RPBE gives Sn diffusion along the (10-12)[1-210] symmetric tilt grain boundary in hcp Ru (remark: the same calculation in r2SCAN missed its lab check) a solute segregation energy from the preferred site in bulk ruthenium (negative for binding) of -0.50 eV.

TASK predicts that an N vacancy near the interface of Al2O3 on Al0.25Ga0.75N(0001) (3.5 Å into the Al0.25Ga0.75N from interface 2, the N face, (000-1), of Al0.25Ga0.75N against Al2O3, at a site bonded to 4 Ga) (remark: one site in one model; a metastable level in HSE06; not converged with the cell's size; the same calculation in HSE06 missed its lab check) has an ε(+3/+2) − E_VBM, Al0.25Ga0.75N of 0.61 eV.

RPBE//r²SCAN+rVV10 gives the reaction SiCl3* → SiCl2* + Cl* (further dissociation; following Si2Cl6 → SiCl3* + SiCl3*; the grafted Si is bonded to one Si of the surface; SiCl3 = trichlorosilyl) on bare p(2×2) reconstruction of Si(100), dimers buckled (1.18 nm² cell) (remark: not checked against measurements; the path was followed in a higher electronic state) an energy barrier of 0.73 eV and a barrier for the reverse reaction of 1.10 eV.

HSE06 on r²SCAN geometries predicts that an O atom (bonded to 3 In; 3.36 Å from the defect) at an O vacancy holding one H (charge +1; as H on metal; the missing O was bonded to 3 In; nearest metals In at 1.9 Å, In at 2.1 Å, In at 2.3 Å, In at 3.1 Å and Ga at 3.3 Å) in amorphous multicomponent oxide with In, Ga and Zn cations in a mole ratio of 2:1:1 (remark: such values missed their lab check; a learned potential made the glass) has a nuclear quadrupole coupling constant C_Q of ¹⁷O of 3.86 MHz.

transition-state theory on r²SCAN+rVV10 predicts that a single Mn adatom on bare wurtzite ZnO(10-10) (remark: this method missed its lab check on barriers; the search for paths was incomplete; the adatom is metastable, as it's lower once it enters or rearranges the surface) has a per-path rate constant for hopping in the direction with the second-lowest barrier at 25 °C of 9.8e-13 s⁻¹, a per-path rate constant for hopping in the direction with the second-lowest barrier at 100 °C of 1.2e-07 s⁻¹, a per-path rate constant for hopping in the direction with the second-lowest barrier at 250 °C of 0.071 s⁻¹ and a per-path rate constant for hopping in the direction with the second-lowest barrier at 400 °C of 110 s⁻¹.

r²SCAN+rVV10 gives a Si atom (in Cl4Si2; bonded to 2 Cl and Si, and to N of the surface; one of 2 alike) of reacted Si2Cl6 (split into Cl4Si2 (on Al and N) and 2 × Cl (on Al)) on clean AlN(10-10) (coverage 1.08 per nm²) (remark: other products may be lower) a shortest Si-Cl bond distance of 2.02 Å, a length of the longest silicon–chlorine bond of 2.18 Å, a d_Si-Si of 2.36 Å, a Si–N bond length to the surface of 1.72 Å and a height above the topmost non-hydrogen atom of the adsorbate-free surface of 1.8 Å.

HSE06 (relaxed in HSE06) gives amorphous indium gallium oxide (In:Ga = 1:5 in atomic ratio) with interstitial chlorine (at a site where it rests at charge -1 as a chloride ion, with Cl bonded to In at 2.52 Å, Ga at 2.66 Å, Fermi level at the conduction band minimum, against ½Cl2) (remark: a learned potential made the glass; not checked against measurements; one site in one model; includes a lasting rearrangement of the glass) an E_form, charge state -1 of -1.05 eV.

r²SCAN on HSE06 geometries gives a carbon–lanthanum defect pair (C_Al–La_Al) in alpha-aluminum(III) oxide (R-3c) (charge +2, spin 1/2, about C1 symmetry, nucleus: Al with 6 O at 1.84 to 1.97 Å, 3.75 Å from the atom with the most spin) (remark: the isotropic part lacks core polarization) a ²⁷Al Fermi contact coupling A_iso of 12.0 MHz and a b(²⁷Al) = (A∥ − A_iso)/2 of 4.46 MHz.

HSE06 gives a molybdenum–fluorine defect pair (Mo_In–F_i) in bixbyite diindium trioxide (Ia-3) (charge +1, spin 1/2, on the In site with 6 O at a mean 2.19 Å, about C1 symmetry, nucleus: In with 6 O at 2.13 to 2.22 Å, 3.42 Å from the atom with the most spin) (remark: the isotropic part lacks core polarization) a smallest-magnitude principal value of the ¹¹⁵In hyperfine tensor of 131 MHz, an intermediate-magnitude principal value of the ¹¹⁵In hyperfine tensor of 131 MHz and a largest-magnitude principal component of the indium-115 hyperfine interaction of 137 MHz.

r²SCAN on HSE06 geometries predicts that a boron–titanium defect pair (B_Si–Ti_Si) in β-trisilicon tetranitride (charge 0, spin 1/2, about Cs symmetry, nucleus: N with 1 B at 1.63 Å, 1 Si at 1.78 Å and 1 Ti at 1.96 Å, with the most spin) (remark: in a test radical the isotropic part was over 25% off the all-electron value) has an isotropic hyperfine parameter A_iso of ¹⁴N of 44.2 MHz and a nitrogen-14 anisotropic hyperfine parameter (A∥ − a)/2 of 32.5 MHz.

r²SCAN with half a core hole predicts that a hydroxyl's O at interstitial H (charge +1) in amorphous indium zinc oxide with an atomic In:Zn ratio of 1:3 (remark: such values missed their lab check; a learned potential made the glass; some sites include a lasting rearrangement of the glass) has a mean O K-edge XAS centroid shift for the 8 sites bonded to 1 In and 2 Zn, relative to the same atom in the defect-free structure of 1.32 eV and a per-atom defect-induced shift of the O K-edge centroid, averaged over the 12 O sites coordinated by 3 Zn of 1.35 eV.

HSE06 gives silver at the gallium position in zinc-blende gallium monoarsenide (F-43m) (charge -1, spin 1/2, about C1 symmetry, nucleus: Ag with 4 As at 2.51 to 2.55 Å, part of the defect, 2.55 Å from the atom with the most spin) (remark: sensitive to the k-mesh) an atomic spin population (Voronoi partitioning) of 0.135 electrons, a PAW-sphere s spin population of the atom of -0.002 electrons, a net p-electron spin within the atom's projector augmented-wave sphere of 0.012 electrons and a d-orbital spin population in the atom's PAW sphere of 0.081 electrons.